Computed values

| formula | space group | system | method | remark | result |
|---|---|---|---|---|---|
| gallium phosphide | F-43m | Si_Ga at the P core of the 30° Shockley partial dislocation, Burgers vector 1/6⟨112⟩, line along ⟨110⟩, glide plane (111), core structure: glide set, with its core atoms paired along the line, one defect per 15.4 Å of line | dielectric-dependent r²SCAN hybrid on r²SCAN geometries | the same calculation in r2SCAN missed its lab check in Si; the core shifts or is rebuilt, so it depends on the defects' spacing; includes the potential of a charged line, which depends on the cell | segregation energy from the bulk (charge state +1) to the dislocation core (charge state -1), Fermi level at mid-gap, sign chosen so that positive means attraction 0.47 eV |
| SiC | F-43m | C vacancy at the C core of the 30° Shockley partial, Burgers vector 1/6⟨112⟩, line along ⟨110⟩, glide plane (111), core structure: glide set, with its core atoms paired along the line, one defect per 12.3 Å of line | HSE06 on r²SCAN geometries | the same calculation in r2SCAN missed its lab check in Si | segregation energy from the bulk (charge state +2) to the dislocation core (charge state +1), Fermi level at mid-gap, sign chosen so that positive means attraction 2.37 eV; segregation energy to the dislocation for charge state +1, sign chosen so that positive means attraction 3.01 eV; segregation energy to the dislocation for charge state 0, sign chosen so that positive means attraction 3.56 eV |
| molybdenum | Im-3m | Ge replacing Mo at a ⟨100⟩ dislocation of edge character, b = ⟨100⟩, line direction ⟨011⟩, slip plane (011), defect spacing of 8.9 Å along the line | r²SCAN on PBEsol geometries | this method missed its lab check in other metals | defect–dislocation binding energy, positive for attraction 1.62 eV |
| GaAs | F-43m | C on Ga's site at the Ga core of the Frank partial of vacancy type, Burgers vector 1/3⟨111⟩, line along ⟨110⟩, fault plane (111), lowest core structure found, one defect per 16.0 Å of line | HSE06 on r²SCAN geometries | the same calculation in r2SCAN missed its lab check in Si; includes the potential of a charged line, which depends on the cell | segregation energy from the bulk (charge state +1) to the dislocation core (charge state -1), Fermi level at mid-gap, sign chosen so that positive means attraction 1.74 eV; segregation energy to the dislocation for charge state +1, sign chosen so that positive means attraction 1.43 eV; segregation energy to the dislocation for charge state -1, sign chosen so that positive means attraction 2.78 eV |
| AlN | P63mc | C on Al's site at the threading screw (c-type) dislocation, Burgers vector [0001], line along [0001], lowest core structure found, one defect per 10.0 Å of line | r2SCAN | this method missed its lab check in Si | defect–dislocation interaction energy, attraction counted as positive, Fermi energy 1.18 eV above the valence band edge 5.72 eV; defect–dislocation interaction energy, attraction counted as positive, Fermi energy 3.33 eV above the valence band edge 6.92 eV |
| InP | F-43m | As on In's site at the In core of the 90° Shockley partial, Burgers vector 1/6⟨112⟩, line along ⟨110⟩, glide plane (111), core structure: glide set, with the double-period reconstruction, one defect per 16.7 Å of line | dielectric-dependent r²SCAN hybrid on r²SCAN geometries | the same calculation in r2SCAN missed its lab check in Si; includes the potential of a charged line, which depends on the cell | binding energy to the dislocation, positive if they attract, Fermi level 64% of the way up the gap, charge +2 at the core and +1 in the bulk 1.85 eV |
| zinc oxide | P6₃mc | Na_i at a perfect screw dislocation on the basal plane, Burgers vector 1/3⟨11-20⟩, line along ⟨11-20⟩, core structure: shuffle set, in the middle of a six-membered ring, one defect per 12.9 Å of line | r2SCAN | this method missed its lab check in Si | defect–dislocation interaction energy, attraction counted as positive, Fermi energy 0.01 eV above the valence band edge 0.31 eV; defect–dislocation interaction energy, attraction counted as positive, Fermi energy 1.19 eV above the valence band edge 0.31 eV |
| silicon | Fd-3m | Si-site Au at a full 60° dislocation, Burgers vector 1/2⟨110⟩, line along ⟨110⟩, glide plane (111), core structure: glide set, with a 5/7 ring and its core atoms paired along the line, one defect per 15.4 Å of line | dielectric-dependent r²SCAN hybrid on r²SCAN geometries | the same calculation in r2SCAN missed its lab check | segregation energy to the dislocation for charge state 0, sign chosen so that positive means attraction 1.65 eV |